antimonyl iodide (P4/nmm, tetragonal) by HSE06 with spin-orbit coupling → minimum direct gap minus fundamental gap from HSE06 with spin-orbit coupling 0.13 eV, SOC-induced band gap narrowing (HSE06) 0.16 eV
α-germanium selenide by HSE06 with spin-orbit coupling → minimum direct gap minus fundamental gap from HSE06 with spin-orbit coupling 0.09 eV, SOC-induced band gap narrowing (HSE06) 0.01 eV
Sn2SeS (Pmn21, orthorhombic) by HSE06 with spin-orbit coupling → minimum direct gap minus fundamental gap from HSE06 with spin-orbit coupling 0.25 eV, SOC-induced band gap narrowing (HSE06) 0.03 eV
2H-LiNbS2 by HSE06 with spin-orbit coupling → minimum direct gap minus fundamental gap from HSE06 with spin-orbit coupling 0.74 eV, SOC-induced band gap narrowing (HSE06) 0.00 eV
Ba2La3P3H4 (I4/mmm, tetragonal) by HSE06 with spin-orbit coupling → minimum direct gap minus fundamental gap from HSE06 with spin-orbit coupling 0.00 eV, SOC-induced band gap narrowing (HSE06) 0.06 eV
orthorhombic palladium disulfide by HSE06 with spin-orbit coupling → minimum direct gap minus fundamental gap from HSE06 with spin-orbit coupling 0.87 eV, SOC-induced band gap narrowing (HSE06) 0.00 eV
HgPtSeS (P21, monoclinic) by HSE06 with spin-orbit coupling → minimum direct gap minus fundamental gap from HSE06 with spin-orbit coupling 0.27 eV, SOC-induced band gap narrowing (HSE06) 0.04 eV
YAgCdP2 (P3m1, trigonal) by HSE06 with spin-orbit coupling → minimum direct gap minus fundamental gap from HSE06 with spin-orbit coupling 0.24 eV, SOC-induced band gap narrowing (HSE06) 0.02 eV